Calculated properties

* In4AlSb2P3 (space group Cm, no. 8): HSE06 hybrid DFT (remark: doubtful: it includes the strain energy of another functional's geometry) alloy formation enthalpy from the Imm2 parent compounds In4AlSb5 and In4AlP5 36.21 meV/atom